Task: estimate the r2SCAN+rVV10 result for WCl5 adsorbed on AlN(0001), with NH2 on three in four of the top Al atoms and NH3 on the rest (coverage 1.00 per nm², intact) (remark: the slab has an unscreened polarization field; a bond of the surface opens).
Answer: net Bader charge on the adsorbate -0.50 e, vacuum level shift on adsorption 2.95 eV and magnitude of the adsorbate's Hirshfeld spin moment 1.02 μB

Q: What does HSE06 on r2SCAN geometries give for an O atom (bonded to 1 In, 1 Ga and 1 Zn; to 1 In, 1 Ga and 2 Zn without the defect; 3.90 Å from the defect) at interstitial H (charge +1; as a hydroxyl; nearest metals Ga at 2.5 Å, Zn at 2.5 Å, In at 3.0 Å, Ga at 3.4 Å and In at 3.4 Å) in amorphous In-Ga-Zn-O (In:Ga:Zn = 1:4:1) (remark: such values missed their lab check; a learned potential made the glass)?
A: The quadrupole coupling C_Q of ¹⁷O is 5.52 MHz.

Task: estimate the LDA result for wurtzite GaN with 25% Dy on the cation sublattice (zero stress, single Ga36Dy12N48 SQS, monodomain state) (remark: not checked against measurements).
Answer: piezoelectric constant e33 1.61 C/m², piezoelectric constant e31 -0.64 C/m², piezoelectric constant e15 -0.34 C/m² and piezoelectric constant e31,f of a clamped film -1.40 C/m²

Q: What does r2SCAN-D4/SMD//B3LYP-D4 with 12 explicit outer waters give for the formation of [Sb(HPO4)(OH)2(H2O)]⁻ and H2O from [Sb(OH)4]⁻ and H3PO4 in aqueous media (ligand, in any protonation state: phosphate) (remark: not checked against measurements, and ωB97M-V/SMD's mean absolute error on binding constants is 1.8 log units)?
A: The log10 of the equilibrium constant at 25 °C is 8.2.

Q: What does r2SCAN+rVV10 give for the reaction Si-O + H2O → Si-OH + H-O of one molecule with one Si-O bond in BPSG oxide with atomic ratios B/Si = 3/14 and P/Si = 2/14 (simulation cell Si28B6P4O75) (mean value for 3 representative bonds) (remark: barely checked against measurements; the glass is a bond-switching model; probably about 0.2 eV too low, to judge by coupled cluster on molecules; at some sites a higher saddle may lie on the way; at some sites it includes the molecule's move from another atom, where it may react more easily)?
A: The activation barrier (from the molecule's lowest state beside the bond) is 1.80 eV.

Task: estimate the ωB97M-V/SMD//B3LYP-D4 with 12 explicit outer waters result for the aqueous half-reaction [Cu(C3H2O4)(H2O)3] + e⁻ ⇌ [Cu(C3H2O4)(H2O)2]⁻ + H2O (ligand, in any protonation state: malonate) (remark: the method's mean absolute error on like measurements is 0.19 V).
Answer: standard reduction potential vs SHE -0.12 V

Q: What does ωB97M-V on a saddle from the learned potential OrbMol-v2 give for Cu(acac) + H2 → CuH2(acac) (oxidative addition, gas phase) (acac: acetylacetonate) (remark: not checked against measurements; DFT didn't confirm this saddle)?
A: The transition-state electronic energy relative to the separated reactants (triplet path, step 1 of 2) is 292.3 kJ/mol and the transition-state electronic energy relative to the separated reactants (triplet path, step 2 of 2) is 368.3 kJ/mol.

Task: estimate the CCSD(T)//ωB97X-D3(BJ) result for the gas-phase dissociative electron attachment e⁻ + GaH(OMe)2 → Ga(OMe)2 + H⁻ (remark: not checked against measurements).
Answer: thermochemical threshold energy at 0 K 2.74 eV